DFT results

formula  space group  method  width of hyperbolic range [eV]  mean interband ε2 from 800 to 2500 nm
LaRh$_{2}$GeP  P4/nmm  DFT (r2SCAN)  0.00  34